Simulation summary

compound, symmetry, theory, remark, energy of mixing from HfZrPtS6 and HfZrPtTe6 in the Cm structure [meV/atom]
HfZrPtTe4S2, "Cm, No. 8", vdW-DF-cx, doubtful: it includes the strain energy of another functional's geometry, 103.1